Computed values

- ZnEt₂ on the pristine GaSb(110) surface, coverage 0.63 per nm², intact: r2SCAN+rVV10 (remark: at best metastable, as a reacted form is lower in r2SCAN+rVV10) shortest bond from adsorbate Zn to surface Sb 2.81 Å, shortest bond from adsorbate Zn to surface Ga 2.54 Å, shortest bond from adsorbate C to surface Ga 2.21 Å, largest change in Zn-C bond length on adsorption 0.259 Å